Simulation summary

Within PBEsol, RbKHgSb (space group P3̄m1, #164) is found to have a volume of 37.0 Å3/atom.